DFT results

SnGe (112̄0) [P6₃mc, No. 186], H-passivated thin film, t = 4.3 Å
functional: PBE+D3(BJ)
VBM depth below vacuum: 5.3 eV

GeSi3 [Pmn21], (100) surface, 5.9 Å film, hydrogen-capped
functional: r2SCAN
VBM depth below vacuum: 5.3 eV

h-BN-type magnesia (0001), 8.5 Å thick layer
functional: HSE06
VBM depth below vacuum: 6.7 eV
measured: MgO (Fm-3m): ionisation energy 9.1 eV (UPS)

InGaSeTe [R3m, No. 160], ultrathin sheet, 2 layers thick
functional: PBE+D3(BJ)
remark: doubtful
VBM depth below vacuum: 5.6 eV

BN [Fmm2], sheet, 2 layers
functional: r2SCAN+rVV10
VBM depth below vacuum: 6.0 eV

Hf₄SeS₇, ultrathin sheet
functional: PBE
VBM depth below vacuum: 6.1 eV

titania-II (010) [Pbcn, No. 60], 8.2 Å thick layer
functional: PBE
VBM depth below vacuum: 7.2 eV
measured: TiO2 (anatase, I41/amd): ionisation energy 7.3 eV (valence band maximum relative to vacuum)

In₄AlAs₂Sb₃ (010) [Cm, No. 8], 6.7 Å thick layer
functional: HSE06
VBM depth below vacuum: 5.2 eV

GeBiSbTe₄ [R3m, No. 160], ultrathin sheet, 1 layer thick
functional: r2SCAN+rVV10
remark: doubtful
VBM depth below vacuum: 5.2 eV

2H-tungsten telluride, ultrathin sheet, 1 layer thick
functional: HSE06@PBE
VBM depth below vacuum: 4.8 eV

In4Ga2Se5S, sheet
functional: HSE06@PBE
remark: doubtful
VBM depth below vacuum: 6.3 eV

CdZnO2 [R3m], (11-20) surface, 5.1 Å film
functional: PBE
VBM depth below vacuum: 5.7 eV

chromium(III) oxychloride, ultrathin sheet
functional: LDA
VBM depth below vacuum: 5.7 eV

2H-tin(IV) sulfide [P3̄m1, No. 164], ultrathin sheet, 2 layers thick
functional: r2SCAN+D3(BJ)-ATM
VBM depth below vacuum: 7.1 eV
measured: SnS2 (P-3m1): ionisation energy 6.44 eV (single crystal, 300 K, slight surface contamination, possible band bending, XPS)

Al2PAs [R3m], (11-20) surface, 11.9 Å film
functional: HSEsol
VBM depth below vacuum: 6.0 eV

cotunnite-type CaH2 [Pnma], (010) surface, 3.5 Å film
functional: PBEsol
VBM depth below vacuum: 5.1 eV